Simulation summary

Within HSE, P at the S position (next to 3 Hf and 3 Sc) in trigonal HfSc3C2S2 (P3m1, #156) (sublattice concentration 1/8) is found to have a density of states within about 0.4 eV of the Fermi level of 0.172 states/eV per atom.